Ag1 In1 Sn2 Te4 (P2/m, monoclinic), neutral Sn-on-Te antisite defect (next to 1 Ag, 2 In and 3 Sn), 32-atom cell, chemical potentials of the pure elements
functional: PBEsol
formation energy: 0.73 eV